| formula | symmetry | system | functional | atomic volume [Å³ per atom] |
|---|---|---|---|---|
| HfSiC2 | P3m1, no. 156 | - | RPBE | 13.6 |
| SnSi3 | P3m1, no. 156 | - | r²SCAN | 23.6 |
| TaRuCu2 | P4/mmm, no. 123 | - | RPBE | 14.2 |
| SnSiGe2 | Pmm2 | at 4 GPa | PET-MAD-S 1.6 (machine-learned potential) | 23.7 |
| W2IrNi | Pmmm, no. 47 | - | r²SCAN | 14.1 |
| Cd5HgS2Se4 | P3m1, no. 156 | +2.4% biaxial strain in the (0001) plane | PBE | 29.5 |
| ZnSiP2 (zinc silicon diphosphide) | Pmm2, no. 25 | - | r²SCAN | 18.9 |
| RuCoSi4 | R-3m, no. 166 | at 6 GPa | PBE | 13.5 |
| CdPdO2 | P4/mmm, no. 123 | - | MACE-MPA-0 (machine-learned potential) | 12.6 |
| SnHfSiO6 | P2, no. 3 | -1% uniaxial strain along [010] | PBEsol | 20.0 |
| Ti2CGe MAX phase | P63/mmc | -0.75% uniaxial strain along [0001] | PET-OMat-S (machine-learned potential) | 13.4 |
| chalcopyrite CuGaTe2 | I-42d | -0.75% uniaxial strain along [001] | PBE | 28.2 |